DFT results

compound, space group, method, D(E) averaged from about 0.2 eV below to about 0.2 eV above EF [states/eV per atom]
WAu5, Cmmm, r2SCAN, 0.702